Simulation summary

| Formula | Space group | Theory | Calculated gap between the highest occupied and lowest unoccupied levels [eV] |
|---|---|---|---|
| GaAl2AsSb2 | P3m1 | optB86b-vdW | 0.000 |